Computed values

Calculations on the band of the bend of SiH bonded to three Si (2 modes per cell) at the reacting site after the step SiH2CH3* → SiH* + CH4(g) (at two bonded surface atoms (Si-SiH2CH3 and Si-H)) on Si(110) covered with hydrogen except at the reacting site (computational cell 1.3 nm² in area) with DFT (PBEsol) (remark: not checked against measurements; the product may have lower forms) yield an integrated IR absorption intensity per cell, polarised along the surface normal of 2.1 km/mol.
With rev-vdW-DF2, we obtain for the band of the scissor of NH2 bonded to Si (5 modes per cell) at the reacting site before the step N-H* + Hf(NMe2)4 → N-Hf(NMe2)3* + HNMe2 on NH2/NH-terminated β-Si3N4(0001) (6.0 NH2 nm⁻², 6.0 NH nm⁻²) (computational cell 1.5 nm² in area) (remark: not checked against measurements) an integrated IR absorption intensity per cell, polarised along the surface normal of 140 km/mol.